crystal; system; method; remark; result
initially bare Nb(110), after adsorbing 9.8 O per nm²; reaction 1/2 O2(g) → O(surface), 0.92 nm² cell; r2SCAN+rVV10; this method missed its lab check; "mean reaction energy (from zero up to this coverage) -4.98 eV; mean reaction energy (from 6.5 per nm² up to this coverage) -4.58 eV"
oxygen-modified NiSi(010) (initially bare, 0.9 adsorbed O/nm², Pnma indexing with b as the smallest lattice constant); reaction O(g) → O(surface), 1.13 nm² surface cell; r2SCAN+rVV10; "not checked against measurements; a rebuilt layer, which a real surface needn't reach; the starting surface has a lower form"; mean reaction energy (from zero up to this coverage) -6.61 eV
hydroxylated monoclinic ZrO2(001), with 7.5 bridging OH per nm², after adsorbing 5.6 HF per nm²; reaction HF(g) → HF(surface, split or whole), 1.07 nm² cell; r2SCAN+rVV10; "not checked against measurements; a lower structure may exist; a rebuilt layer, which a real surface needn't reach"; "mean reaction energy (from zero up to this coverage) -1.57 eV; mean reaction energy (from 3.7 per nm² up to this coverage) -1.61 eV"
Si0.5Ge0.5(100) p(2×2) buckled-dimer surface with 1.6 Cl atoms nm⁻² adsorbed on the initially clean surface; reaction 1/2 Cl2(g) → Cl(surface), 1.23 nm² surface cell; r2SCAN+rVV10; "this method missed its lab check on metals; one random arrangement of the alloy"; mean reaction energy (from zero up to this coverage) -2.57 eV
HF/α-Al2O3(1-102) adsorption system (8.2 molecules nm⁻², initially clean surface); reaction HF(g) → HF(surface, split or whole), 1.22 nm² surface cell; RPBE//r2SCAN+rVV10; not checked against measurements; "mean reaction energy (from zero up to this coverage) -1.56 eV; mean reaction energy (from 6.6 per nm² up to this coverage) -1.36 eV"
Cl adsorbed on clean InP(110), coverage 10.9 nm⁻²; reaction Cl(g) → Cl(surface), 1.47 nm² surface cell; r2SCAN+rVV10; "this method missed its lab check on metals; a rebuilt layer, which a real surface needn't reach"; mean reaction energy (from zero up to this coverage) -3.08 eV
rearranged form of amorphous Si3N4 with F and NH, after adsorbing 6.9 HF per nm²; reaction HF(g) → HF(surface, split or whole), 1.16 nm² surface cell; HSE06//r2SCAN+rVV10; "not checked against measurements; a rebuilt layer, which a real surface needn't reach; its edge-sharing tetrahedra may be unusually reactive; one patch of a glass that a learned potential made"; "mean reaction energy (from zero up to this coverage) -1.68 eV; mean reaction energy (from 5.2 per nm² up to this coverage) -1.34 eV"
gold (100) surface, bare before adsorption, with 17.8 × 10¹⁴ Cl atoms/cm² adsorbed; reaction HCl(g) → Cl(surface) + 1/2 H2(g), 1.34 nm² surface cell; RPBE//r2SCAN+rVV10; "r2SCAN+rVV10 missed its lab check; a lower structure may exist; a rebuilt layer, which a real surface needn't reach"; mean reaction energy (from zero up to this coverage) 0.52 eV
Cl-for-OH exchanged GaN(10-10) at 6.1 per nm², with one OH on each top Ga and one H on each top N before the exchange; reaction OH(surface) + 1/2 Cl2(g) → Cl(surface) + 1/2 O2(g) + 1/2 H2(g), 0.99 nm² surface cell; rev-vdW-DF2//r2SCAN+rVV10; not checked against measurements; mean reaction energy (from zero up to this coverage) 1.15 eV
bare 2×2-reconstructed Si(111) containing adatoms and rest atoms, following chlorine adsorption to 1.3 × 10¹⁴ cm⁻²; reaction HCl(g) → Cl(surface) + 1/2 H2(g), 1.53 nm² surface cell; rev-vdW-DF2//r2SCAN+rVV10; r2SCAN+rVV10 missed its lab check on metals; mean reaction energy (from zero up to this coverage) -1.65 eV
initially bare Ir(111), after adsorbing 3.9 O per nm²; reaction O(g) → O(surface), 0.76 nm² cell; RPBE//r2SCAN+rVV10; r2SCAN+rVV10 missed its lab check; mean reaction energy (from zero up to this coverage) -4.29 eV
aluminum (100) surface, bare before adsorption, with 0.8 × 10¹⁴ S atoms/cm² adsorbed; reaction H2S(g) → S(surface) + H2(g), 1.27 nm² surface cell; RPBE//r2SCAN+rVV10; r2SCAN+rVV10 missed its lab check; mean reaction energy (from zero up to this coverage) -1.30 eV